First-principles data

HfS2/PtS2 bilayer
functional: HSE06 with r2SCAN's spin-orbit shift
calculated bandgap of PtS2: 2.62 eV
calculated bandgap of HfS2: 2.01 eV

ZrSSe on SiH
functional: HSE06 with r2SCAN's spin-orbit shift
remark: unreliable, as it has next to no gap
calculated bandgap of SiH: 2.91 eV
calculated bandgap of ZrSSe: 1.38 eV